formula	case	method	remark	result
bare platinum(111)	reaction MoCl5 → MoCl4* + Cl* at a full inhibitor layer of aniline (bound by aniline → aniline*; 1.8 per nm²), less one molecule per cell,, 1.67 nm² supercell, gas pressure 10 Pa	transition-state theory on rev-vdW-DF2//r²SCAN+rVV10	not checked against measurements; its electronic state is in doubt; the product can fall back, so it assumes a further step that takes 1 s; with estimated vibrations	log10 of the net turnover frequency in s⁻¹ at 250 °C, neglecting competing reactions 1.5; log10 of the net turnover frequency in s⁻¹ at 400 °C, neglecting competing reactions 1.3; log10 of the net turnover frequency in s⁻¹ at 550 °C, neglecting competing reactions 1.2
wurtzite AlN doped with 8.33% La on the cation sites	(0001) film, +1% biaxial strain, one Al44La4N48 SQS, single-domain	r2SCAN meta-GGA	the same calculation in r2SCAN+rVV10 missed its lab check	substrate-clamped piezoelectric constant d33,f in the out-of-plane direction 5.22 pm/V
thermal ALD of Ru on Ru(0001) from Ru(CH3)Cp(CO)2, then HCOOH	doses: 10 Pa for 2 s then 100 Pa for 10 s, with 5 s purges	a mean-field microkinetic model on rev-vdW-DF2 (worse than guessing on published processes)	this model missed its lab check; the model has no sink for the precursor's carbon, so any that stays limits growth; no sign that the precursor is stable; rests on which adsorbates are assumed to crowd each other; the precursor may go on decomposing, so the real window may end far lower; the film may be impure; near this end, the cycles swing, perhaps falsely, and their mean is taken	upper temperature limit of the ALD window (scanned from 50 to 400 °C) 400 °C
a-InGaZnO (In:Ga:Zn = 1:1:4)	Zn atom (bonded to 5 O at 1.98 to 2.25 Å), quenched, defect-free, sample ID 4	r²SCAN with semicore states	such values missed their lab check; a learned potential made the glass	electric quadrupole interaction constant C_Q(⁶⁷Zn) 31.1 MHz
α-cristobalite SiO2(101) surface with 2.4 OSi(CH3)3 and 2.4 OH groups per nm²	surface C atom (bonded to 3 H, and to C of the adsorbate; 1.2 Å below the adsorbate-free surface's top heavy atom) beside reacted CF3COOH (turned into C3H4F3O2 (with CH3 from the slab, on Si)), adsorbate coverage of 0.61 per nm²	r²SCAN+rVV10	one of several forms of this termination; other products may be lower	carbon–hydrogen bond length 1.09 Å; d(C–C) to the adsorbate 1.51 Å
self-trapped holes (a peroxide at charge +2) in amorphous In-Ga-Zn oxide (In:Ga:Zn = 3:1:1)	on atoms within a few Å of an O site at the top of the valence band, originally bonded to Ga at 1.83 Å, Zn at 2.03 Å, In at 2.10 Å	HSE06 (relaxed in HSE06)	a learned potential made the glass; not checked against measurements, and a related check on crystals missed; one site in one model	effective electron–electron correlation energy U -0.13 eV
zincblende GaAs	complex formed by the H interstitial and a Ga vacancy defect, charge -1, spin 1/2, about Cs symmetry, nucleus: As with 3 Ga at 2.43 to 2.46 Å, with the most spin, mean of 2 alike	HSE06 hybrid DFT	probably depends on the cell's size	⁷⁵As nuclear quadrupole coupling constant 44.3 MHz; EFG asymmetry (V_xx − V_yy)/V_zz 0.53; Voronoi spin population of the atom 0.252 electrons; PAW-sphere s spin population of the atom 0.017 electrons; integrated p spin density inside the atomic PAW sphere 0.132 electrons
initially bare a-InGaZnO4 with 7.7 HCl adsorbed per nm²	1.16 nm² slab cell	r²SCAN+rVV10	a rebuilt layer, which a real surface needn't reach; from a provisional projection; one patch of a glass that a learned potential made	average ICOHP of uncleaved oxygen–zinc back bonds before the surface is modified (raised surface O with 1 added H attached) -1.99 eV; mean ICOHP of unbroken O–Zn backbonds after surface modification (lifted surface O bound to 1 added H) -2.17 eV